GGA-PBEsol run on cubic La6In2C (space group #225), neutral point defect In_{i}, 36-atom cell, from the pure elements (remark: doubtful) finished: energy of formation = 0.9 eV
GGA-PBEsol run on Y6ZnGeN8 (space group P-42m), neutral N vacancy (next to 1 Ge), 32-atom cell, from the pure elements (remark: doubtful) finished: energy of formation = 2.4 eV
r2SCAN+D3(BJ) run on monoclinic Hf5ZrN6 (space group #8), neutral point defect V_{N} (site 4 of 6), 36-atom cell, from the pure elements finished: energy of formation = 3.9 eV
r²SCAN run on TiNbZn2 (space group P4/mmm), neutral C interstitial, 32-atom cell, from the pure elements finished: energy of formation = -0.2 eV
r²SCAN run on hexagonal Ti3Ni3Ge2Si (space group #189), neutral point defect V_{Ge}, 27-atom cell, from the pure elements finished: energy of formation = 3.4 eV
HSE run on rhombohedral Cu3Si2 (space group #166), neutral point defect V_{Si}, 35-atom cell, Si-rich (remark: doubtful: it includes the strain energy of another functional's geometry) finished: energy of formation = -0.1 eV
GGA-PBEsol run on trigonal RuRh2Ga3 (space group #164), neutral point defect V_{Ga} (next to 7 Rh and 1 Ru), 36-atom cell, from the pure elements finished: energy of formation = 2.4 eV
r2SCAN+D3(BJ) run on rhombohedral Ca3GeN3 (space group #148), neutral point defect V_{Ca}, 28-atom cell, from the pure elements (remark: doubtful: it includes the strain energy of another functional's geometry) finished: energy of formation = 4.0 eV
r2SCAN+rVV10 run on orthorhombic WMo3S4Se4 (space group #25), neutral point defect V_{Se} (next to 2 Mo and 1 W), 24-atom cell, from the pure elements finished: energy of formation = 3.2 eV
HSE run on ScCu4P2 (space group P42/mnm), neutral Sc-on-Cu antisite, 28-atom cell, from the pure elements (remark: doubtful: it includes the strain energy of another functional's geometry) finished: energy of formation = 0.0 eV
HSE run on rhombohedral Na2CdSnBr6 (space group #146), neutral point defect Br_{Na} (site 1 of 2), 30-atom cell, from the pure elements finished: energy of formation = 3.8 eV
GGA-PBEsol run on Ba2AgCu (space group P-1), neutral Ag vacancy, 32-atom cell, from the pure elements finished: energy of formation = 0.7 eV
HSE run on hexagonal TaNbMo4P6 (space group #187), neutral point defect V_{Mo} (site 1 of 2), 48-atom cell, from the pure elements (remark: doubtful: it includes the strain energy of another functional's geometry) finished: energy of formation = 2.9 eV
BEEF-vdW run on monoclinic CaPd6Cu6 (space group #12), neutral point defect V_{Pd} (site 1 of 3), 26-atom cell, from the pure elements (remark: doubtful: it includes the strain energy of another functional's geometry) finished: energy of formation = 1.0 eV
BEEF-vdW run on trigonal Pt4Cu2Al9 (space group #156), neutral point defect V_{Al} (site 8 of 9), 45-atom cell, from the pure elements (remark: doubtful: it includes the strain energy of another functional's geometry) finished: energy of formation = 1.7 eV
r²SCAN run on rhombohedral AsP3 (space group #146), neutral point defect P_{i}, 36-atom cell, P-rich finished: energy of formation = 2.2 eV